We ran DFT (r2SCAN) on GaLa3NiS7 (P6_3) (calculated at 300 K) and found that its κ_L,a is 1.5 W/(m·K), its κ_lat (b axis) is 1.5 W/(m·K) and its lattice part of the thermal conductivity along c is 2.4 W/(m·K).
We ran HSE06+SOC on holes in Cd3SSe2 (Cc) and found that its Seebeck coefficient S at T = 300 K and doping concentration 1e+18 cm⁻³ is 512 uV/K, its Seebeck coefficient S at T = 300 K and doping concentration 1e+19 cm⁻³ is 317 uV/K, its Seebeck coefficient S at T = 300 K and doping concentration 1e+20 cm⁻³ is 146 uV/K and its Seebeck coefficient S at T = 300 K and doping concentration 1e+21 cm⁻³ is 49 uV/K.